ordered W$_{0.5}$Mo$_{0.5}$Te$_2$ (#51) (temperature: 600, bands: hse06, carriers: holes, doping: 19) was studied in strained cells' levels (r²SCAN, without spin-orbit coupling), where its deformation potential E$_{def}$ of the valence band equals 1.0 eV.

ordered PbTe$_{0.5}$S$_{0.5}$ (#31) (temperature: 900, bands: hse06, carriers: holes, doping: 19) was studied in strained cells' levels (r²SCAN, without spin-orbit coupling), where its deformation potential E$_{def}$ of the valence band equals 3.8 eV.

Within strained cells' levels (r²SCAN, without spin-orbit coupling), chalcopyrite In$_{0.5}$Ga$_{0.5}$P (#122) (temperature: 300, bands: hse06, carriers: holes, doping: 19) is found to have a deformation potential E$_{def}$ of the valence band of 1.7 eV.

HgAsP (#33) (temperature: 600, bands: hse06, carriers: holes, doping: 19) was studied in strained cells' levels (r²SCAN, without spin-orbit coupling), where its deformation potential E$_{def}$ of the valence band equals 2.2 eV.

Within strained cells' levels (r²SCAN, without spin-orbit coupling), orthorhombic AgInS$_2$ (temperature: 600, bands: hse06, carriers: holes, doping: 19) is found to have a deformation potential E$_{def}$ of the valence band of 2.8 eV.

Within strained cells' levels (r²SCAN, without spin-orbit coupling), TiFeCoAl (#216) (temperature: 300, bands: hse06, carriers: holes, doping: 19) is found to have a deformation potential E$_{def}$ of the valence band of 1.6 eV.

Within strained cells' levels (r²SCAN, without spin-orbit coupling), MgCd$_2$Sb$_6$ (#98) (temperature: 600, bands: hse06, carriers: holes, doping: 19) is found to have a deformation potential E$_{def}$ of the valence band of 0.8 eV.

Within strained cells' levels (r²SCAN, without spin-orbit coupling), ScAsTe$_3$ (#12) (temperature: 600, bands: hse06, carriers: holes, doping: 19) is found to have a deformation potential E$_{def}$ of the valence band of 2.7 eV.

Within strained cells' levels (r²SCAN, without spin-orbit coupling), AgInTeSe (I212121) (temperature: 900, bands: hse06, carriers: holes, doping: 19) is found to have a deformation potential E$_{def}$ of the valence band of 2.6 eV.

CuGaTeSe (#9) (temperature: 600, bands: hse06, carriers: holes, doping: 19) was studied in strained cells' levels (r²SCAN, without spin-orbit coupling), where its deformation potential E$_{def}$ of the valence band equals 2.2 eV.

Within strained cells' levels (r²SCAN, without spin-orbit coupling), TlIn$_3$S$_3$ (#58) (temperature: 600, bands: hse06, carriers: holes, doping: 19) is found to have a deformation potential E$_{def}$ of the valence band of 1.5 eV.

Within strained cells' levels (r²SCAN, without spin-orbit coupling), sulvanite-type Cu$_3$TaTe$_4$ (temperature: 300, bands: hse06, carriers: holes, doping: 19) is found to have a deformation potential E$_{def}$ of the valence band of 1.2 eV.